According to DFT-r2SCAN, CuAgCdSnSTe3 in No. 1 has an average distance between Cu and its 4 nearest neighbours of 2.510 Å.